Simulation summary

Q: What does r²SCAN with HSE06's shift give for amorphous Hf75Zr19Si6 oxynitride with 46% N (remark: a learned potential made the glass)?
A: The calculated E$_{Tauc}$ is 3.31 eV and the n at 633 nm is 2.441.

Q: What does r²SCAN with HSE06's shift give for amorphous B53Si31Na16 oxide (remark: a learned potential made the glass)?
A: The calculated E$_{Tauc}$ is 7.27 eV and the n at 633 nm is 1.477.